First-principles data

PBEsol gives TlInBi2O8 in C2/m, No. 12 (remark: doubtful: the cell and its end members may not have kept one structure) a mixing enthalpy with respect to Cmcm InBiO4 and Cmcm TlBiO4 of 94.50 meV per atom.